{"formula": "monoclinic ZrNbO₄(001) surface", "sg": "C2/m, #12", "case": "19.2 Å thick", "xc": "r2SCAN+D3(BJ)", "remark": "doubtful: a missing or small moment may come from starting with too little spin, or none", "theoretical energy band gap [eV]": 0.00}
{"formula": "rhombohedral Ga₂SnI₆", "sg": "R3, #146", "case": "two-dimensional structure, 1 layer thick", "xc": "MS0", "theoretical energy band gap [eV]": 2.56}
{"formula": "orthorhombic Sr₂TaNO₃", "sg": "Cmcm, #63", "xc": "r²SCAN", "theoretical energy band gap [eV]": 1.37}
{"formula": "Rh₄Pd", "case": "(001)-oriented film, slab thickness ca. 14 Å, Miller indices {110} referred to the underlying cubic lattice", "xc": "HISS", "theoretical energy band gap [eV]": 0.00}
{"formula": "monoclinic CsLiCdO₂", "sg": "C2/m, #12", "xc": "HSE", "theoretical energy band gap [eV]": 2.91}
{"formula": "monoclinic Mg₄HgPbSe₄Te₂", "sg": "Cm, #8", "xc": "LDA", "theoretical energy band gap [eV]": 0.91}
{"formula": "tetragonal Al₂TeSe₄(100) surface", "sg": "I4/m, #87", "case": "11.2 Å thick", "xc": "HSE", "theoretical energy band gap [eV]": 1.81}
{"formula": "trigonal YAlSi₂(101̄1) surface", "sg": "P3̄m1, #164", "case": "13.5 Å thick", "xc": "GGA-PBEsol", "theoretical energy band gap [eV]": 0.00}